DFT results

compound; symmetry; case; method; result; observed
Al4 Cu3 Rh1; Cmmm; -; r2SCAN; bulk resistivity at room temperature 8.9 μΩ-cm; -
Ga2 V2 Y1; I4/mmm; pressurized to 10 GPa; r2SCAN; relative volume variation -7.223 %; -
In2 N4 Sc1 Y1; I-4m2; +1.5% biaxial strain parallel to (001); B1WC; calculated direct band gap 2.346 eV; -
Mo2 Ta1; Cmcm; -; EAM (force field); bulk modulus K 237 GPa; -
ordered Sc0.5In0.5N; I4_1/amd; -; r2SCAN; Θ_D (elastic) 622.6 K; -
Cu1 Ni1 Zn2; P4/mmm; -; vdW-DF-cx; volume 12.0 Å³/atom; -
Mn1 Ni3; R-3m; -; PBEsol+SOC; magnetic moment per atom 1.19 μB per atom; Mn1 Ni3 (Pm-3m): saturation moment per atom 1.015 μB (ordered, annealed 3 weeks at 470 C, extrapolated to infinite field and 0 K, specific magnetization)
Cl2 Ga1 I1; C2/m; pressurized to 3 GPa; optPBE-vdW; calculated E_g 2.58 eV; -
Au3 Cu1 Sc1 Sn1; R3m; -; GAM; electronic density of states near the Fermi level (within about 0.4 eV) 0.664 states/eV per atom; -
gallium orthovanadate; P2/c; keeping the GaTaO4 lattice; PBEsol+U; calculated E_g 1.62 eV; -
Al1 Co2 Si1; P4/mmm; -; PET-OMat-S (machine-learned potential); "highest Gamma-point phonon wavenumber of the calculated cell 405.3 cm-1; ΔH_mix relative to CoSi (Pm-3m) and CoAl (Pm-3m) -44.20 meV/atom"; -
ordered NaSn0.5Ge0.5Te2; Fmm2; -; PBEsol; lowest Γ-point phonon frequency excluding acoustic modes (imaginary reported as negative) 14.22 cm-1; -